First-principles data

At the r²SCAN with HSE06 band edges level, the LuSi/Si(001) metal-semiconductor junction, with segregated In (remark: this method failed its lab check) shows a Schottky barrier Φn of 0.32 eV and a Schottky barrier Φp of 0.80 eV.
At the r²SCAN+rVV10 with HSE06 band edges level, Pm-3m ScAl3(110) on P42/mnm SnO2(100) (remark: this method failed a lab check: a barrier's change between two metals on one substrate) shows a Schottky barrier Φn of -0.47 eV and a Schottky barrier Φp of 3.32 eV.
At the r²SCAN with HSE06 band edges level, the Zr/6H-SiC(0001̄) metal-semiconductor junction (remark: this method failed its lab check) shows a Schottky barrier Φn of 0.77 eV and a Schottky barrier Φp of 2.14 eV.
According to r²SCAN+rVV10 with HSE06 band edges, Pd(001) bonded to SnO₂(110) has a Schottky barrier Φn of 0.19 eV.
At the r²SCAN+rVV10 with HSE06 band edges level, Ti(0001) on top of Ba₂TiO₄(101̄) (remark: this method failed a lab check: a barrier's change between two metals on one substrate) shows a Schottky barrier Φn of 1.38 eV and a Schottky barrier Φp of 4.39 eV.
At the r²SCAN with HSE06 band edges level, ScNiSi on AlN(000-1) (remark: this method failed its lab check) shows a Schottky barrier Φn of 1.58 eV and a Schottky barrier Φp of 4.03 eV.
According to r²SCAN with hybrid band edges, an a-Sc₀.₈Mg₀.₂O₁.₄/4H-SiC stack (remark: a learned potential made the glass; this method failed a lab check: barrier for electrons) has a conduction band offset (CBO, Sc₀.₈Mg₀.₂O₁.₄ minus 4H-SiC) of 0.642 eV.
According to r²SCAN+rVV10 with HSE06 band edges, Nb(110) on top of cubic CdS(110) (remark: this method failed a lab check: a barrier's change between two metals on one substrate) has a Schottky barrier Φn of -0.16 eV and a Schottky barrier Φp of 2.27 eV.